When the reaction Rh(EtCp)(chd)* → Rh(EtCp)* + chd* on Rh(111) precovered with 10.2 H per nm² (1.57 nm² cell, chd: 1,3-cyclohexadiene) is calculated with r2SCAN+rVV10//rev-vdW-DF2 (remark: the same calculation in rev-vdW-DF2 missed its lab check on clean surfaces' barriers; the energy of spin polarization is rev-vdW-DF2's; DFT didn't follow the whole path; the slab's lower magnetic state isn't used), the activation barrier relative to the adsorbed reactant is 2.11 eV and the energy of the activated complex relative to the reactant in the gas phase is 0.47 eV.